{"formula": "trimolybdenum silicide", "sg": "Fm-3m", "xc": "PBE", "N(E) within ~0.2 eV of E_F [states/eV per atom]": 0.733, "average v_F [10⁵ m/s]": 4.419}